{"compound": "V3CrSe8", "space_group": "R-3m", "system": "sheet, 1 layer", "method": "r2SCAN", "magnetic moment per atom [μB per atom]": 0.5}
{"compound": "NaNiO2 (sodium nickel dioxide)", "space_group": "Pmmn", "system": "(100) surface plane, t_film = 4.2 Å", "method": "r²SCAN+rVV10", "magnetic moment per atom [μB per atom]": 0.6}